First-principles data

BaPd₂SbP [#139] by r2SCAN → average interband ε₂ between 800 and 2500 nm 20
Sc₂Ni₂Rh₄C [#139] by r2SCAN → average interband ε₂ between 800 and 2500 nm 27
ordered Ba₀.₅Ca₀.₅Si [#38] by r2SCAN → average interband ε₂ between 800 and 2500 nm 8.9
MnPd₇As₂ [#139] by r2SCAN → average interband ε₂ between 800 and 2500 nm 31
AlB2-type gadolinium diboride by r2SCAN → average interband ε₂ between 800 and 2500 nm 2.4
Hf5RuZn4 [P4/mmm] by r2SCAN → average interband ε₂ between 800 and 2500 nm 30
Sc2IrSi2 [C2/m] by r2SCAN → average interband ε₂ between 800 and 2500 nm 25
YScMo₂ [#99] by r2SCAN → average interband ε₂ between 800 and 2500 nm 46
Sr2CoGaN [P4/mmm] by r2SCAN → average interband ε₂ between 800 and 2500 nm 28
Y₄Zn₂In₅ [#10] by r2SCAN → average interband ε₂ between 800 and 2500 nm 32
Nb₂Ru₅AlSi₂ [#127] by r2SCAN → average interband ε₂ between 800 and 2500 nm 26
CrB-type YGe [Cmcm] by r2SCAN → average interband ε₂ between 800 and 2500 nm 18
CaMnAs2 [P4/nmm] by r2SCAN → average interband ε₂ between 800 and 2500 nm 7.0
NbCuGa [Amm2] by r2SCAN → average interband ε₂ between 800 and 2500 nm 47
ordered W₀.₅Mo₀.₅Ni₃ [#25] by r2SCAN → average interband ε₂ between 800 and 2500 nm 39
PdSnSe₂ [#31] by r2SCAN → average interband ε₂ between 800 and 2500 nm 22